Calculated properties

formula & symmetry & theory & result \\
\hline
NbRu$_{2}$Zn intermetallic & P4/mmm & DFT-r2SCAN & electron occupation of the 4d subshell per niobium atom 4.0; E$_{F}$-referenced center of mass of the occupied Nb 4d partial DOS -2.97 eV; electron occupation of the 4d subshell per ruthenium atom 7.5; E$_{F}$-referenced center of mass of the occupied Ru 4d partial DOS -2.28 eV; electron occupation of the 3d subshell per zinc atom 9.9; E$_{F}$-referenced center of mass of the occupied Zn 3d partial DOS -6.94 eV \\
potassium phosphide KP & P2$_{1}$2$_{1}$2$_{1}$ & DFT-r2SCAN & r²SCAN bandgap excluding SOC 1.39 eV \\
C$_{3}$H$_{2}$Cl$_{3}$N$_{3}$ & P2$_{1}$/c & r²SCAN+rVV10 & E_above_hull 220 meV/atom; E$_{coh}$ 4.27 eV/atom; theoretical density 1.93 g/cc \\
Co$_{4}$Ir intermetallic & Imma & DFT-r2SCAN & Co 3d PDOS at E$_{F}$ (states/eV/Co atom) 0.66; Ir 5d PDOS at E$_{F}$ (states/eV/Ir atom) 0.38 \\